Calculated properties

formula  system  method  remark  result
Ru (0001), bare  HfCl4 adsorbed on a full inhibitor layer of acetone (bound by acetone → C3H5O* + ½ H2; 4.4 per nm²), 1.57 nm² cell, gas at 10 Pa  transition-state theory on optB88-vdW//r2SCAN+rVV10  not checked against measurements; it binds more strongly between the inhibitors; rates may be too high at low temperature; the inhibitors move aside, over an unknown barrier; with estimated vibrations  lg θeq for molecular adsorption at 250 °C, with no reactions considered -6.3
W (110), bare  tetrakis(dimethylamido)molybdenum adsorbed on a full inhibitor layer of aniline (bound by aniline → C6H6N* + ½ H2; 2.7 per nm²), 1.48 nm² cell  rev-vdW-DF2//r2SCAN+rVV10  not checked against measurements  E_ads of the molecule (negative = bound) -0.71 eV
a-SiO₂ with a surface OH coverage of 4.1 per nm²  reaction O-[C3H9Si]* + LaCp3 → O-La(C5H5)2* + [C3H9Si]C5H5 (LaCp3 = tris(cyclopentadienyl)lanthanum) at a full inhibitor layer of (dimethylamino)trimethylsilane (bound by SiMe3(NMe2) + H* → SiC3H9* + C2H7N; 2.8 per nm²), less one molecule per cell,, 1.45 nm² cell  HSE06-D3(BJ)//r2SCAN+rVV10  not checked against measurements; one patch of a glass that a learned potential made; the slab has a lower form  transition-state energy referenced to the reactants at infinite separation 2.26 eV; surface reaction barrier starting from the adsorbed state 3.30 eV; reaction energy with the products still adsorbed, referenced to the separated reactants 0.69 eV; ΔEr for non-interacting reactants going to non-interacting products 0.51 eV
a-HfO₂ with a surface OH coverage of 6.7 per nm²  (cyclopentadienyl)tris(dimethylamido)zirconium adsorbed on a full inhibitor layer of aniline (bound by aniline + OH* → C6H6N* + H2O; 4.2 per nm²), less one molecule per cell,, 1.19 nm² cell  ωB97M-V//r2SCAN+rVV10  not checked against measurements; one patch of a glass that a learned potential made  E_ads of the molecule (negative = bound) -0.93 eV
TiN(100) (clean surface)  reaction [C3H3N2]* + Ru(tmm)(CO)3 → [C3H3N2]Ru(tmm)(CO)2* + CO (Ru(tmm)(CO)3 = tricarbonyl(trimethylenemethane)ruthenium) at a full inhibitor layer of imidazole (bound by imidazole → C3H3N2* + ½ H2; 3.9 per nm²), 1.78 nm² cell  optB88-vdW//r2SCAN+rVV10  not checked against measurements; a higher saddle may lie on the way; from a constrained structure, not a true saddle; its electronic state is in doubt; other bonds change too; the top may be a constrained point on the way into the layer  transition-state energy referenced to the reactants at infinite separation 0.70 eV
Cu (111), bare  (ethylcyclopentadienyl)(pyrrolyl)ruthenium adsorbed on a full inhibitor layer of butanethiol (bound by BuSH → C4H9S* + ½ H2; 6.1 per nm²), less one molecule per cell,, 1.48 nm² cell  r2SCAN+rVV10  -  shortest H···H distance between the molecule and an inhibitor 2.17 Å; precursor Ru height above the top non-hydrogen atom of the undisturbed layer 2.4 Å; net Bader charge of the adsorbed molecule 0.00 e